Computed values

GaSc₂YN₄ (Pm, #6) by r2SCAN+SOC => volume 13.9 Å³/atom
TaYN₂ (P6₃/mmc, #194) by DFT-HSE06 => volume 11.9 Å³/atom
InSnF5 (Immm), +0.75% biaxial strain in the (001) plane by BEEF-vdW => volume 22.4 Å³/atom
GaIn₃P₄ (Pm, #6) by DFT-r2SCAN => volume 24.3 Å³/atom
PbZrBa₂O₆ (Fm3̄m, #225), +1% [111] uniaxial strain by WC => volume 15.1 Å³/atom
IrB3 (P-6m2) by DFT-r2SCAN => volume 8.5 Å³/atom
ScCN2F (Cmcm) by PET-OMAD-S (machine-learned potential) => volume 10.3 Å³/atom
Bi₄Sb₂Se₃ (P3̄m1, #164) by PET-MAD-S 1.6+D3(BJ) (machine-learned potential) => volume 29.6 Å³/atom
Cd₄S₂SeTe (R3m, #160) by DFT-PBEsol => volume 27.7 Å³/atom
ScTiO (P4/nmm) by SevenNet-0 (machine-learned potential) => volume 13.7 Å³/atom
Sn7STe6 (R-3m) by DFT-PBEsol => volume 29.9 Å³/atom
InCuPdHf (Imm2, #44) by DFT-PBEsol => volume 16.5 Å³/atom